First-principles data

Ca2CrMoO8 (space group I-4m2, #119) was studied in MACE-MPA-0 (machine-learned potential), where its B_0 equals 69 GPa.